| compound | symmetry | case | functional | remark | result |
|---|---|---|---|---|---|
| Ir interstitial in a-AlN | - | total charge +1, EF halfway between the band edges, sample mean over cells with the metal at each cell's lowest-energy site | DD-PBE0 on r2SCAN geometries | not checked against measurements; a learned potential made the glass; the glass settled further in some cells | E_sol (ref. free Ir atom) -4.03 eV |
| vanadium aluminium carbide (V2AlC) | No. 194 | In_C | RPBE on r2SCAN geometries | not checked against measurements | In impurity formation energy, referenced to bulk In and diamond 8.78 eV |
| zirconium disilicide (ZrSi2) | No. 63 | K_Si, most favorable crystallographically distinct site, rich conditions limited only by the pure elements or spontaneous vacancies, no other intermetallics or compounds included | RPBE on r2SCAN geometries | not checked against measurements | solution energy of K under Zr-rich conditions, relative to bulk K 3.53 eV; solution energy of K under Si-rich conditions, relative to bulk K 4.36 eV |
| gold (Au) | No. 225 | Co_Au | PBEsol on r2SCAN geometries | not checked against measurements | solution energy of Co relative to bulk Co 0.88 eV |
| tantalum monocarbide (TaC) | No. 225 | Sb_i | optB86b-vdW on r2SCAN geometries | not checked against measurements; it pushes an atom of C off its site | solution energy of Sb relative to bulk Sb 12.95 eV |
| cobalt disilicide (CoSi2) | No. 225 | Cd_i | DFT (r2SCAN) | not checked against measurements; it pushes an atom of Co off its site | solution energy of Cd relative to bulk Cd 3.34 eV |
| Nb4N3 | No. 139 | Ti_Nb, most favorable crystallographically distinct site, rich conditions limited only by the pure elements or spontaneous vacancies, no other intermetallics or compounds included | DFT (r2SCAN) | not checked against measurements | solution energy of Ti under Nb-rich conditions, relative to bulk Ti -1.32 eV; solution energy of Ti under N-rich conditions, relative to bulk Ti -2.95 eV |
| trinickel silicide (Ni3Si) | No. 221 | Sn_i | RPBE on r2SCAN geometries | not checked against measurements; a lower, disordered structure isn't counted; it pushes an atom of Ni off its site | solution energy of Sn relative to bulk Sn 4.59 eV |
| niobium(IV) carbide (NbC) | No. 225 | O at a vacancy trap on the Nb sublattice, O with 5 Nb in its first shell, host C relaxed away from lattice positions, Nb vacancy formation included, H2O dissociating into dissolved O and free H2, elemental Nb reference | r2SCAN+rVV10 on rescaled r2SCAN geometries | not checked against measurements; the defect's cell may have distorted, which slightly raises its energy | heat of solution without zero-point correction 4.67 eV; solution energy with zero-point vibrational energy (ZPVE) evaluated at the r2SCAN level 4.43 eV |
| molybdenum mononitride (MoN) | No. 62 | Na_Mo, chemical potentials bounded by the elemental phases or spontaneous vacancy formation, competing compounds not considered | DFT (r2SCAN) | not checked against measurements; the perfect host can distort, which makes this less sure | solution energy of Na under Mo-rich conditions, relative to bulk Na 0.76 eV; solution energy of Na under N-rich conditions, relative to bulk Na -0.26 eV |
| titanium disilicide (TiSi2) | No. 63 | W_Si, most favorable crystallographically distinct site | RPBE on r2SCAN geometries | not checked against measurements | dissolution energy of W with elemental bulk W and Si as reference states 1.70 eV |
| glassy CaMgSi2O6 | - | one He atom, deepest energy well in a single cell, centered 2.39 Å from the closest atom of the undisturbed matrix, with a closest contact of 2.43 Å between He and Ca | r2SCAN+rVV10 | not checked against measurements; a learned potential made the glass | solution energy E_sol (gas-phase reference, negative = bound) 0.08 eV; vibrational zero-point contribution to the solution energy E_sol 0.04 eV |
| glassy La2Si2O7 | - | one Kr atom, deepest energy well in a single cell, centered 2.49 Å from the closest atom of the undisturbed matrix, with a closest contact of 2.70 Å between Kr and O | PBE0-D3(BJ) on r2SCAN+rVV10 geometries | not checked against measurements; a learned potential made the glass | solution energy E_sol (gas-phase reference, negative = bound) 1.01 eV |
| hafnium monocarbide (HfC) | No. 225 | Ge_C, chemical potentials bounded by the elemental phases or spontaneous vacancy formation, competing compounds not considered | RPBE on r2SCAN geometries | not checked against measurements | solution energy of Ge under Hf-rich conditions, relative to bulk Ge 2.26 eV; solution energy of Ge under C-rich conditions, relative to bulk Ge 3.38 eV |
| Ir interstitial in a-GeSe2 | - | in the 0 charge state, mean over the most stable site of each cell | HSE06 on r2SCAN geometries | not checked against measurements; a learned potential made the glass; the guest binds to a flaw of the glass in some cells | E_sol (ref. free Ir atom) -7.19 eV |
| Na interstitial in a-HfSiO4 | - | total charge +1, EF halfway between the band edges, sample mean over cells with the metal at each cell's lowest-energy site | PBEsol on r2SCAN geometries | not checked against measurements; a learned potential made the glass; the glass settled further in some cells | solution energy referenced to bulk Na -2.43 eV; E_sol (ref. free Na atom) -3.59 eV |
| an extra Sn atom in organosilicate glass (SiCOH) with one methyl group to each Si | - | charge +2, Fermi level at mid-gap, mean over cells' lowest sites | DFT (r2SCAN) | not checked against measurements; the glass is a bond-switching model | solution energy referenced to bulk Sn 4.22 eV; E_sol (ref. free Sn atom) 1.09 eV |
| niobium diboride (NbB2) | No. 191 | F at a vacancy trap on the B sublattice, F adjacent to 1 B, including the cost of creating the vacancy, HF as F source with H2 as by-product, elemental reservoir for the removed B | r2SCAN+rVV10 on rescaled r2SCAN geometries | not checked against measurements; the real crystal is probably full of vacancies, unlike this ideal one | heat of solution without zero-point correction 4.03 eV; solution energy with zero-point vibrational energy (ZPVE) evaluated at the r2SCAN level 3.99 eV |
| nickel disilicide (NiSi2) | No. 225 | O at a vacancy trap on the Si sublattice, O with 1 Si and 2 Ni neighbors, incl. Si vacancy formation, μ_O from H2O with H2 as product, μ_Si from pure Si | r2SCAN+rVV10 on rescaled r2SCAN geometries | not checked against measurements | heat of solution without zero-point correction 1.47 eV; solution energy with zero-point vibrational energy (ZPVE) evaluated at the r2SCAN level 1.24 eV |
| MoC | P-6m2 | interstitial Na | optB86b-vdW on r2SCAN geometries | not checked against measurements | solution energy of Na relative to bulk Na 10.37 eV |
| dititanium nitride (Ti2N) | No. 136 | Cr_Ti, chemical potentials bounded by the elemental phases or spontaneous vacancy formation, competing compounds not considered | optB86b-vdW on r2SCAN geometries | not checked against measurements | solution energy of Cr under Ti-rich conditions, relative to bulk Cr 1.54 eV; solution energy of Cr under N-rich conditions, relative to bulk Cr -0.64 eV |
| Ni2Al3 | No. 164 | Os_Al, most favorable crystallographically distinct site, rich conditions limited only by the pure elements or spontaneous vacancies, no other intermetallics or compounds included | RPBE on r2SCAN geometries | not checked against measurements | solution energy of Os under Ni-rich conditions, relative to bulk Os 1.27 eV; solution energy of Os under Al-rich conditions, relative to bulk Os 2.26 eV |
| Ru interstitial in a-SnO2 | - | in the 0 charge state, mean over the most stable site of each cell | DFT (r2SCAN) | not checked against measurements; a learned potential made the glass; charge or spin leaves the guest in some cells | solution energy referenced to bulk Ru 0.32 eV; E_sol (ref. free Ru atom) -5.96 eV |
| trimolybdenum silicide (Mo3Si) | No. 223 | B at a vacancy trap on the Si sublattice, 12 Mo around B, vacancy creation plus B insertion, α-boron and elemental Si reservoirs | r2SCAN+rVV10 on rescaled r2SCAN geometries | not checked against measurements | heat of solution without zero-point correction 1.92 eV |